## Ni3Sn in P63/mmc
PBEsol results
remark: not checked against measurements
Fermi surface area summed over both spins: 24.3 Å⁻²
mean Fermi velocity: 4.14 ×10⁵ m/s
density of states at the Fermi level: 0.530 states/(eV atom)

## Al3Os2 in I4/mmm, No. 139
r2SCAN results
remark: not checked against measurements
Fermi surface area summed over both spins: 19.2 Å⁻²
mean Fermi velocity: 6.32 ×10⁵ m/s
density of states at the Fermi level: 0.296 states/(eV atom)

## blue gold (In2Au)
HSE06 results
remark: not checked against measurements
Fermi surface area summed over both spins: 27.9 Å⁻²
mean Fermi velocity: 14.2 ×10⁵ m/s
density of states at the Fermi level: 0.303 states/(eV atom)

## Co3ZrB2 in P6/mmm, No. 191
PBEsol results
remark: not checked against measurements; the lattice has imaginary phonons at 295 K in one or more functionals
Fermi surface area summed over both spins: 31.3 Å⁻²
mean Fermi velocity: 4.37 ×10⁵ m/s
density of states at the Fermi level: 0.562 states/(eV atom)

## antifluorite Rh2P
TASK results
remark: not checked against measurements
Fermi surface area summed over both spins: 31.8 Å⁻²
mean Fermi velocity: 9.60 ×10⁵ m/s
density of states at the Fermi level: 0.291 states/(eV atom)

## ZrSi2-type HfSi2
r2SCAN results
remark: not checked against measurements
Fermi surface area summed over both spins: 13.7 Å⁻²
mean Fermi velocity: 7.16 ×10⁵ m/s
density of states at the Fermi level: 0.211 states/(eV atom)

## Pt8Ti in I4/mmm, No. 139
r²SCAN + SOC results
remark: not checked against measurements
Fermi surface area summed over both spins: 34.3 Å⁻²
mean Fermi velocity: 4.26 ×10⁵ m/s
density of states at the Fermi level: 0.936 states/(eV atom)

## Rh5Y in P6/mmm, No. 191
PBEsol results
remark: not checked against measurements; the lattice has imaginary phonons at 295 K in one or more functionals
Fermi surface area summed over both spins: 42.9 Å⁻²
mean Fermi velocity: 4.20 ×10⁵ m/s
density of states at the Fermi level: 1.21 states/(eV atom)

## V3B4 in Immm
r2SCAN results
remark: not checked against measurements
Fermi surface area summed over both spins: 32.6 Å⁻²
mean Fermi velocity: 4.72 ×10⁵ m/s
density of states at the Fermi level: 0.382 states/(eV atom)

## C15 Al2Sc in Fd-3m
LAK results
remark: not checked against measurements
Fermi surface area summed over both spins: 22.1 Å⁻²
mean Fermi velocity: 5.18 ×10⁵ m/s
density of states at the Fermi level: 0.530 states/(eV atom)

## W2N in I41/amd
LAK results
remark: not checked against measurements; the lattice has imaginary phonons at 295 K in one or more functionals
Fermi surface area summed over both spins: 34.2 Å⁻²
mean Fermi velocity: 5.64 ×10⁵ m/s
density of states at the Fermi level: 0.482 states/(eV atom)

## AlB2-type MgB2 in P6/mmm, No. 191
RPBE results
remark: not checked against measurements
Fermi surface area summed over both spins: 32.7 Å⁻²
mean Fermi velocity: 9.11 ×10⁵ m/s
density of states at the Fermi level: 0.235 states/(eV atom)

## Al3Pt2 in P-3m1, No. 164
HSE06 results
remark: not checked against measurements
Fermi surface area summed over both spins: 17.9 Å⁻²
mean Fermi velocity: 12.0 ×10⁵ m/s
density of states at the Fermi level: 0.151 states/(eV atom)

## rock-salt ZrN in Fm-3m, No. 225
RPBE results
remark: not checked against measurements
Fermi surface area summed over both spins: 45.1 Å⁻²
mean Fermi velocity: 10.2 ×10⁵ m/s
density of states at the Fermi level: 0.345 states/(eV atom)

## Os2LaSi2 in I4/mmm, No. 139
RPBE results
remark: not checked against measurements
Fermi surface area summed over both spins: 20.1 Å⁻²
mean Fermi velocity: 5.28 ×10⁵ m/s
density of states at the Fermi level: 0.493 states/(eV atom)

## Pt5Ca in P6/mmm, No. 191
RPBE results
remark: not checked against measurements
Fermi surface area summed over both spins: 25.8 Å⁻²
mean Fermi velocity: 5.65 ×10⁵ m/s
density of states at the Fermi level: 0.586 states/(eV atom)